First-principles data

Mn3Fe2Al3 (space group P63/mcm); DFT (r2SCAN); shear elastic modulus 68 GPa; Young modulus 172 GPa
Ti₂Co₂NiCuIn₂ (space group P4̄m2, tetragonal); DFT (r2SCAN); cell volume per atom 14.3 Å³/atom
CuNi₉O₁₀ (space group P1̄, triclinic); r²SCAN+U+rVV10; shear elastic modulus 93 GPa; Young modulus 244 GPa
P₂S₅ (phosphorus pentasulfide) (space group Fdd2, orthorhombic); r²SCAN+rVV10; shear elastic modulus 12 GPa; Young modulus 30 GPa
Sc₂Te₃ (scandium(III) telluride) (space group Fddd, orthorhombic), (012) face; r²SCAN+rVV10; specific surface energy 0.59 J m⁻²
Sb₂SiSe₅ (space group P2₁/c, monoclinic); HSE06+D3; ΔH_f -0.33 eV atom⁻¹
Mn₄Si₃ (space group P2₁/c, monoclinic); DFT (r2SCAN); density 5.88 g cm⁻³; E_hull (compound itself excluded from the hull) 60 meV/atom; crystal binding energy relative to isolated atoms 4.14 eV atom⁻¹; D(E_F) 0.48 per eV per atom
AlWO₄ (space group C2/m, monoclinic); r²SCAN+U; density 7.67 g cm⁻³; E_hull (compound itself excluded from the hull) -18 meV/atom [experiment: density = 7.69 g/cm³ (single crystal)]